r²SCAN molecular dynamics run on hafnium(IV) oxide (HfO₂), PKA on the Hf sublattice, monoclinic baddeleyite structure, axes a < b < c, β = 99°, bonded to 7 O, 192-atom cell at 0 K, kicked along [-0.6 -0.44 1], 25° from pointing at a bonded neighbour, on a line that passes 0.9 Å from the O atom 2.0 Å ahead finished: peak kinetic energy of the most energetic secondary recoil for a primary recoil of 11.9 eV = 1.9 eV, peak kinetic energy of the most energetic secondary recoil for a primary recoil of 14.3 eV = 2.3 eV, peak kinetic energy of the most energetic secondary recoil for a primary recoil of 15.7 eV = 2.6 eV, peak kinetic energy of the most energetic secondary recoil for a primary recoil of 20.6 eV = 3.7 eV, peak kinetic energy of the most energetic secondary recoil for a primary recoil of 24.8 eV = 4.7 eV, peak kinetic energy of the most energetic secondary recoil for a primary recoil of 29.7 eV = 6.0 eV
HSE06 on r²SCAN geometries run on amorphous Ga2O3, O atom (bonded to 3 Ga; 3.69 Å from the defect) at interstitial H (charge +1; as a hydroxyl; nearest metals Ga at 2.4 Å, Ga at 2.7 Å, Ga at 3.1 Å, Ga at 3.3 Å and Ga at 3.3 Å) (remark: such values missed their lab check; a learned potential made the glass) finished: C_Q(¹⁷O) = 5.03 MHz
RPBE//rev-vdW-DF2 run on F transfer from Al(CH₃CH(CH₂)CH₃)F* to the Al-terminated D023-ZrAl₃(110) surface, forming Al(CH₃CH(CH₂)CH₃)* + F* (remark: this method puts whole depositions too far uphill) finished: energy of reaction with all species adsorbed separately = 0.17 eV
GGA-PBEsol run on β-Si₃N₄(101̄0) with NH₂ and NH coverages of 4.5 and 4.5 nm⁻², band of the scissor of NH2 bonded to Si (4 modes per cell) at the reacting site before the step N-H* + Hf(NMe2)4 → N-Hf(NMe2)3* + HNMe2, 1.3 nm² cell (remark: such values missed their lab check in r2SCAN+rVV10) finished: intensity-weighted centroid of the harmonic frequencies = 1517 cm^-1
r²SCAN run on layered hexagonal ZnO, held flat, with Ga substituted on 8.33% of cation sites and 4.17% of cation sites left vacant for charge compensation, stress-free, one quasi-random Zn42Ga4O48 cell (remark: not checked against measurements) finished: energy relative to the wurtzite phase = 93.0 meV per formula unit
r²SCAN run on cubic diamond (carbon), Se_{C} defect, net spin 0 μB at charge 0 and 1 μB at charge -1, in a metastable form at charge 0 (remark: one charge would lose its carrier to a band; such values missed their lab check) finished: structural relaxation energy of the q = 0 state from the atomic positions of the q = -1 state = 0.28 eV, S_HR in charge state 0, from the geometry of charge state -1 = 7.8, effective phonon frequency ħΩ for charge state 0 in the 0/-1 configuration coordinate diagram = 36 meV, effective phonon frequency ħΩ for charge state -1 in the 0/-1 configuration coordinate diagram = 29 meV
ωB97X-D3(BJ) run on initial complex formed between Ta(CH₃O)₄(NH₂) and NH₃ in the gas phase before protolytic cleavage to Ta(CH₃O)₃(NH₂)₂ and CH₃OH, singlet finished: length of the Ta–O bond that is cleaved in the reaction = 2.00 Å, Ta-O Mayer bond order (bond broken by the reaction) = 0.89, length of the H–N bond that is cleaved in the reaction = 1.02 Å, H-N Mayer bond order (bond broken by the reaction) = 0.95, Ta–N separation for the bond created by the reaction = 2.38 Å, Mayer bond order of the new Ta–N bond made by the reaction = 0.39
binary-encounter-Bethe (BEB) theory on G0W0 levels//ωB97X-D3(BJ) run on gaseous SbCl, name: antimony monochloride (remark: not checked against measurements) finished: total electron impact ionisation cross-section at 70 eV = 8.47 Å², total electron impact ionisation cross-section at 100 eV = 7.76 Å², total electron impact ionisation cross-section at 200 eV = 5.65 Å², total electron impact ionisation cross-section at 500 eV = 3.10 Å², total electron impact ionisation cross-section at 1000 eV = 1.82 Å²
one-shot HSE06 on r²SCAN+rVV10 orbitals and geometries run on a free-standing (011) film of 8 cation layers cut from polar orthorhombic (Pca21) ZrO2, polar axis c, with 1 × (F⁻ added on the positive face and H⁺ added on the negative face) per 38 Å² cell (remark: not checked against measurements; the bare film is only metastable; sensitive to the arrangement of H) finished: ionisation potential shift relative to the clean slab (measured from the bulk valence band maximum, averaged over the two faces) = 1.11 eV
HSE06 on r²SCAN geometries run on In-Ga-Zn oxide (amorphous, 2:3:1 metal atomic ratio), O atom (bonded to 1 In, 1 Ga and 1 Zn; 2.83 Å from the defect) at interstitial H (charge -1; as H on metal; nearest metals Ga at 1.7 Å, Zn at 1.7 Å, Ga at 2.5 Å, In at 3.5 Å and In at 3.6 Å) (remark: such values missed their lab check; a learned potential made the glass; usually not the lowest form at this charge; includes a lasting rearrangement of the glass) finished: C_Q(¹⁷O) = -6.14 MHz
HSE06 on r²SCAN geometries run on amorphous oxide of In and Zn in the atomic ratio 1:1, In atom (bonded to 5 O; 3.09 Å from the defect) at interstitial H (charge -1; as H on metal; nearest metals In at 1.8 Å, Zn at 2.6 Å, In at 3.1 Å, Zn at 3.1 Å and Zn at 3.1 Å) (remark: such values missed their lab check, which had only other elements; a learned potential made the glass; usually not the lowest form at this charge) finished: ¹¹⁵In NQCC (C_Q) = 224 MHz
harmonic transition-state theory on r²SCAN+rVV10//rev-vdW-DF2 run on the reaction Si3H8* → SiH3SiH2SiH2* + H* on Si-terminated IrSi(011) (axes b < a < c) precovered with 4.4 PF3 per nm², 1.57 nm² cell (remark: the same calculation in rev-vdW-DF2 missed its lab check on clean surfaces' barriers) finished: log10 of the forward rate coefficient in s⁻¹ at 200 °C = 3.1, log10 of the forward rate coefficient in s⁻¹ at 300 °C = 4.4, log10 of the forward rate coefficient in s⁻¹ at 400 °C = 5.3, log10 of the reverse rate constant in s⁻¹ at 300 °C, per site at unit coverages = -2.8, log10 of the probability of reaction per impinging gas molecule at 300 °C, provided the layer does not block it = -9.0
r²SCAN+rVV10 run on Ru(101̄0) with 1.1×10¹⁴ F/cm² on its terrace, etch step *RuF4 + *F → RuF5(g) (the Ru is an adatom, and takes F from the terrace), 0.92 nm² cell (remark: its electronic state is in doubt; other bonds change too; r2SCAN+rVV10's magnetism here may be an artefact) finished: ruthenium-fluorine distance in the transition-state geometry, for the bond that forms = 2.81 Å, length of the shortest of 3 scissile Ru-F bonds in the transition-state geometry = 1.92 Å, Ru–F separation at the saddle point (longest of 3 bonds broken in the reaction) = 3.84 Å, lower bound for the TS imaginary mode (magnitude) = 178 cm^-1
r²SCAN-D4//ωB97X-D3(BJ) run on the gas-phase dissociative ionization e⁻ + RhCp(vtms)(CO) → RhCp(CO) + SiMe3(vinyl)⁺ + 2 e⁻, vtms: vinyltrimethylsilane (remark: not checked against measurements; a ground state's spin is unsure) finished: minimum energy thermochemically required for the reaction at 0 K = 11.00 eV
ωB97M-V/C-PCM//B3LYP-D4 run on the aqueous cleavage of the Ge-N bond of GeF3-NH2 (a cluster model of the oxidised surface of a nitride of Ge) by HF with H3O⁺, 3 further explicit waters, etchant at 1 mol/L, its parts already together, associative path (remark: this method missed its lab check) finished: maximum Gibbs energy rise from the reactants or any minimum to a later transition state at 25 °C = 108.3 kJ mol⁻¹, log10 of the Eyring rate constant per bond (s⁻¹) at 25 °C and 1 M preassociated etchant = -6.2
r²SCAN run on hexagonal gallium mononitride, (Cd_{Ga}–Zn_{Ga}) defect complex, net spin 1 μB at charge -1 and 0 μB at charge -2, in a metastable form at charge -2 (remark: the pair isn't bound at some charges; this method missed its lab check) finished: double acceptor level (2−/−) above E_v = 0.94 eV, double acceptor level (2−/−) below E_c = 1.42 eV